| Crystal | Symmetry | System | Theory | Remark | Total magnetic moment per atom [μB per atom] |
|---|---|---|---|---|---|
| MnCuZn2 | P4/mmm | (110) surface, 5.8 Å film | LDA | - | 0.8 |
| CuAu-type PtNi(110) surface | - | 7.7 Å slab | LDA | - | 0.5 |
| FeNi | - | (110) surface slab, about 10 Å thick, with ruthenium in place of the outermost iron | WC | - | 1.4 |
| NiCoRu2 | Pmmm | - | r²SCAN | doubtful | 0.5 |
| Ni2Co3(001) surface | C2/m | 7.7 Å slab | r²SCAN | - | 1.4 |
| RuFe2 | Fmmm | (100) surface, 7.2 Å film | PBEsol | - | 1.9 |
| CrPbO4(010) surface | Cmmm | 10.1 Å slab | PBEsol | - | 0.3 |
| SnMn3(0001) surface | P63/mmc | 8.6 Å slab | PBE | - | 1.8 |